First-principles data

PBEsol gives Al substituting for Cr in BaCrS3 (P63/mmc) (1 in 6) an a-axis length of 6.562 Å, a lattice constant c of 5.572 Å, an average distance from the dopant site to its 6 nearest neighbors of 2.405 Å and a volume change per atom of 1.046 %.
r2SCAN gives Sc$_2$VIr$_5$B$_2$ (#127) an a-axis length of 9.362 Å and a lattice constant c of 3.070 Å. In the lab, it shows a = 9.29, c = 3.116 Å (Ti3Co5B2 type, 298 K).
r2SCAN gives RuRh (#164) an a-axis length of 2.708 Å and a lattice constant c of 17.23 Å.
PBEsol predicts that a zirconium-for-yttrium substitution (site 2 of 2) in La$_3$Y$_2$ScO$_9$ (#8) (1 in 4) has an a-axis length of 19.46 Å, a cell length b of 3.762 Å, a lattice constant c of 5.906 Å, an average distance from the dopant site to its 7 nearest neighbors of 2.201 Å and a volume change per atom of -0.454 %.